At the r²SCAN level, near-interfacial interstitial C in a stack of nitrided SiO2 on the polar faces of 4H-SiC (5.5 Å into the amorphous SiO2 from interface 1, the Si face, (0001), of 4H-SiC against nitrided SiO2, bonded to 1 O + 1 Si at charge +2, bonded to 1 O + 2 Si at charge -1) (remark: one site in one model; one charge is only metastable; includes a wider rearrangement of the stack; the same calculation in HSE06 missed its lab check) shows an E_t − E_v (+1/0), 4H-SiC of -0.21 eV.